Calculated properties

| Crystal | Method | Charge state with the lowest formation energy at midgap EF [e] |
|---|---|---|
| vacancy of Cl in free-standing monolayer ZrNCl (β) | rev-vdW-DF2 | 1 |